Simulation summary

r²SCAN+rVV10 with HSE06 band edges run on cubic ordered AlSb₀.₇₅As₀.₂₅ in No. 215, nickel in an interstitial position, an ordered alloy (remark: a lower state may be missing) finished: lowest stable charge state = 0.00 e
HSE06 run on triclinic ordered GeSe₀.₂₅S₀.₇₅ in No. 2, substitutional antimony impurity at the sulfur site, an ordered alloy, on the 2i site with 3 Ge neighbours at a mean 2.44 Å (remark: a further charge may be stable; not checked against measurements) finished: lowest stable charge state = -1 e
DD-RSH-CAM run on triclinic ordered GeSe₀.₇₅S₀.₂₅ in No. 2, substitutional tungsten impurity at the germanium site, an ordered alloy, on the 2i site with 1 S + 2 Se neighbours at a mean 2.53 Å (remark: a charge may not be stable) finished: lowest stable charge state = -2 e
DD-RSH-CAM run on cubic ordered Ga₀.₂₅Al₀.₇₅P in No. 215, zinc in an interstitial position, an ordered alloy (remark: a further charge may be stable; a lower state may be missing; the guest may have taken a host atom's site; this method missed its lab check) finished: lowest stable charge state = 0.00 e
r²SCAN with HSE06 band edges run on YAG (yttrium aluminum garnet) in No. 230, argon in an interstitial position (remark: the carriers may be the host's own; a lower state may be missing; a further charge may be stable) finished: lowest stable charge state = 0.00 e
r²SCAN with HSE06 band edges run on monoclinic Al₇BN₈ in No. 8, substitutional carbon impurity at the boron site, an ordered alloy (remark: a further charge may be stable; this method missed its lab check) finished: lowest stable charge state = -2 e
DD-RSH-CAM run on GaSb (gallium antimonide), substitutional iodine impurity at the antimony site (remark: a charge may not be stable; a further charge may be stable) finished: lowest stable charge state = -2 e
DD-RSH-CAM run on 2H-molybdenum(IV) sulfide, substitutional carbon impurity at the molybdenum site (remark: a charge may not be stable) finished: lowest stable charge state = -2 e
DD-RSH-CAM run on cubic ordered In₀.₂₅Al₀.₇₅As in No. 215, magnesium in an interstitial position, an ordered alloy (remark: a further charge may be stable; a lower state may be missing; the guest may have taken a host atom's site; this method missed its lab check) finished: lowest stable charge state = 0.00 e
r²SCAN with HSE06 band edges run on monoclinic HfO2 in P21/c, W on Hf's site (remark: a charge may not be stable; a further charge may be stable) finished: lowest stable charge state = -4 e
HSE06 run on antimonselite (antimony(III) selenide), copper in an interstitial position (remark: a lower state may be missing; this method missed its lab check) finished: lowest stable charge state = -1 e
HSE06 run on monoclinic ordered Ga₀.₁₂₅Al₀.₈₇₅N in No. 8, substitutional carbon impurity at the aluminum site, an ordered alloy, on the 4b site with 4 N neighbours at a mean 1.89 Å (remark: a charge may not be stable; a further charge may be stable; this method missed its lab check) finished: lowest stable charge state = -3 e
HSE06 run on hexagonal boron nitride, phosphorus in an interstitial position (remark: a lower state may be missing; a further charge may be stable; this method missed its lab check) finished: lowest stable charge state = -3 e
DD-RSH-CAM run on cubic ordered Ga₀.₇₅Al₀.₂₅P in No. 215, substitutional hafnium impurity at the aluminum site, an ordered alloy (remark: a charge may not be stable; this method missed its lab check) finished: lowest stable charge state = -1 e
r²SCAN with HSE06 band edges run on C-type dysprosium(III) oxide, substitutional rhodium impurity at the dysprosium site, on the 8a site with 6 O neighbours at a mean 2.28 Å (remark: a charge may not be stable; a further charge may be stable) finished: lowest stable charge state = -4 e